formula, space group, case, functional, remark, result, expt.
lutetium niobate, "P-4m2, no. 115", at the lattice parameters of ScNbO4, DFT-r2SCAN, doubtful, conduction-band effective mass 0.65 m_0, -
Co2RuO4, "Imma, no. 74", "uniaxial ε_[010] = +2%, ε⊥ = 0", DFT-PBE, -, electronic density of states near the Fermi level (within about 0.4 eV) 0.557 states/eV per atom; degree of spin polarisation around EF -12.73 %; largest on-site spin moment 2.167 μ_B; elastic strain energy 3.670 meV per atom; uniaxial stress (tension positive) 5.698 GPa, -
ordered In0.5Ga0.5N, "P3m1, no. 156", +0.5% equibiaxial strain in (10-10), DFT-PBE, -, minimum optical phonon frequency ω_min at the Γ point (imaginary modes negative) 105.1 cm^-1, -
ordered Hf0.5Ti0.5O2, "P21, no. 4", "+1.6% (001) biaxial strain, out-of-plane dimension fixed", DFT-PBEsol, -, elastic strain energy 7.827 meV per atom; mean in-plane normal stress in the tension-positive convention 7.559 GPa, -
rock-salt sodium chloride, "Fm-3m, no. 225", -, WC, -, directionally averaged hole effective mass (harmonic mean) 1.253 m_0, -
LiTl3Ga3Bi, P4mm, -, r2SCAN+rVV10, doubtful, electronic density of states near the Fermi level (within about 0.2 eV) 0.233 states/eV per atom, -
lithium tellurite, "Cc, no. 9", -0.5% equibiaxial strain in (100), DFT (LDA), -, elastic strain energy 0.390 meV per atom; mean in-plane normal stress in the tension-positive convention -0.651 GPa, -
BeSnO2, "I-42d, no. 122", -, vdW-DF-cx, -, conduction-band effective mass 0.47 m_0, -
cubic strontium titanate, -, -, DFT-PBE, -, formation energy -3.16 eV per atom, "formation enthalpy -397 kcal/mol (perovskite, 298 K)"
WMo2C3, "P-6m2, no. 187", -, SevenNet-l3i5 (machine-learned potential), -, formation energy -0.20 eV per atom, -
tin dioxide, "P6222, no. 180", -, PBE+D3(BJ), -, energy relative to the R32 phase 7.22 meV per atom, -
MnRuPtPd, "Pmmm, no. 47", at the lattice parameters of MnFePtPd, DFT-PBE, doubtful, mean distance to the closest neighbouring atom 2.698 Å; average distance from the Ru site to its 12 nearest neighbors 2.738 Å, -
Nb4CN2, I4/mmm, -, SevenNet-0 (machine-learned potential), -, elastic stiffness constant C44 57.98 GPa, -
titanium orthosilicate, "Cmmm, no. 65", at the lattice parameters of SnSiO4, DFT-PBEsol, -, mean distance to the closest neighbouring atom 1.875 Å; average distance from the Ti site to its 6 nearest neighbors 1.993 Å, -
AlB5N3P3, "P-6m2, no. 187", -, HSE06@PBE, -, calculated lowest direct bandgap 0.934 eV, -
BaGa2As2, P21/c, -1.5% biaxial strain in the (010) plane, PET-OMAD-S (machine-learned potential), -, elastic strain energy 3.025 meV per atom; mean in-plane normal stress in the tension-positive convention -1.295 GPa, -